{"formula": "amorphous InGaZnO4 of low density (5.53 g/cm³)", "case": "O atom (bonded to 1 Ga and 3 Zn at 1.93 to 2.02 Å), defect-free, quenched sample 7", "xc": "HSE06 on r²SCAN geometries", "remark": "such values missed their lab check; a learned potential made the glass", "oxygen-17 quadrupolar coupling C_Q [MHz]": 2.31}